Simulation summary

We ran r2SCAN+rVV10 on a (110) slab of InNbTi2 (Fm-3m) (6.9 Å thin film) and found that its γ_surf is 2.15 J m-2.
When a (11-20) slab of AlZn2Ba (R3m) (8.7 Å thin film) is calculated with r2SCAN, the γ_surf is 0.65 J m-2.